DFT results

hexagonal GaInO3, biaxially strained by +2% in the (0001) plane; PBE; hole effective mass (harmonic mean over directions): 1.511 m_e